Mn2Ni3Si (P63/mmc, hexagonal), Zn replacing Si, 1 in 6 by HSE03 -> electronic DOS in a window of about ±0.4 eV centered on the Fermi energy 0.359 states/eV per atom, spin polarisation in the vicinity of the Fermi level -7.25 %, total spin moment per cell 56.29 μB, largest local spin magnetic moment μ_spin 4.249 μB
Cu3Al (Pmmn) by HSE06 -> electronic DOS in a window of about ±0.4 eV centered on the Fermi energy 0.255 states/eV per atom
Ti2Nb2C3 (P-1, triclinic), neutral Ti antisite on the Nb site, 28-atom cell by LDA -> electronic DOS in a window of about ±0.4 eV centered on the Fermi energy 0.403 states/eV per atom
MnNi2 (I41/amd) by r2SCAN -> electronic DOS in a window of about ±0.4 eV centered on the Fermi energy 0.656 states/eV per atom, spin polarisation in the vicinity of the Fermi level -11.90 %, largest local spin magnetic moment μ_spin 3.574 μB
Y3SeS2 (P-3m1, trigonal), neutral native S interstitial, 24-atom cell by HSE12 -> electronic DOS in a window of about ±0.4 eV centered on the Fermi energy 0.343 states/eV per atom
Pd3Au8 (C2/m, monoclinic), neutral native Au interstitial, 33-atom cell by HSEsol -> electronic DOS in a window of about ±0.4 eV centered on the Fermi energy 0.238 states/eV per atom
Co3Ni5 (Cmmm, orthorhombic) by optB88-vdW -> electronic DOS in a window of about ±0.4 eV centered on the Fermi energy 1.285 states/eV per atom, spin polarisation in the vicinity of the Fermi level -68.29 %, largest local spin magnetic moment μ_spin 1.655 μB
LaPd9In2 (P4/mmm, tetragonal), Mg replacing In, 1 in 4 by r2SCAN -> electronic DOS in a window of about ±0.4 eV centered on the Fermi energy 0.631 states/eV per atom